Compound & Symmetry & System & Method & Result \\
\hline
Hf5Fe2Au & I4/mcm & neutral Fe-on-Au antisite, 32-atom cell & hybrid DFT (HSE06) & density of states within about 0.4 eV of the Fermi energy 0.664 states/eV per atom \\
SnMoTi & I4/mmm, no. 139 & neutral tin vacancy (V_Sn), simulation box of 30 atoms & mBEEF & density of states within about 0.4 eV of the Fermi energy 0.804 states/eV per atom \\
PbCsBr₃ & R3̄c, no. 167 & lead-site gallium (Ga_Pb), on 1 of 6 sublattice sites & hybrid DFT (HSE06) & calculated E_gap (HOMO-LUMO) 0.000 eV \\
Zn₃Mg₂S₅ & C2, no. 5 & - & MACE-MPA-0+D3(BJ) (machine-learned potential) & bulk elastic modulus 71 GPa \\